With r2SCAN+rVV10, we obtain for a surface Ta atom (bonded to H and 5 N; 0.5 Å below the adsorbate-free surface's top heavy atom) beside reacted HCl (split into Cl (on Ta) and H (on Ta)) on clean, distorted cubic TaN(100) surface (θ = 0.65 nm⁻²) (remark: the thin slab distorts; the surface is metastable, as it has a lower form; other products may be lower) a length of the Ta–H bond of 1.78 angstrom, a min. Ta-N bond distance of 2.14 angstrom and a longest Ta-N bond distance of 2.35 angstrom.